Simulation summary

When a substitutional chlorine impurity (Cl_O) in an amorphous oxide of Ga and Zn in the atomic ratio 2:1 (EF = E_CBM, μ referenced to ½Cl2 and ½O2) is calculated with DD-PBE0 (remark: a learned potential made the glass; not checked against measurements; some of its traps are shallow in r2SCAN, and may ionise in a larger cell), the standard deviation over sites of the formation energy (charge -1) is 0.50 eV.
We ran HISS on a-In-Zn-O (In:Zn = 1:3) containing an O_i defect (electron chemical potential at the CBM, ½O2 as the reservoir) (remark: a learned potential made the glass; not checked against measurements, and a related check on crystals missed) and found that its standard deviation over sites of the formation energy (charge -2) is 0.25 eV.
We ran HSE06 hybrid DFT on a-In-Ga-O (In:Ga = 1:2) containing an Cl_i defect (electron chemical potential at the CBM, ½Cl2 as the reservoir) (remark: a learned potential made the glass; not checked against measurements) and found that its standard deviation over sites of the formation energy (charge -1) is 0.13 eV.
We ran HISS on an O vacancy holding one H in amorphous Sn-Zn oxide (Sn:Zn = 1:2) (EF = E_CBM, μ referenced to ½O2 and ½H2) (remark: a learned potential made the glass; not checked against measurements; some of its traps are shallow in r2SCAN, and may ionise in a larger cell) and found that its standard deviation over sites of the formation energy (charge -1) is 0.64 eV.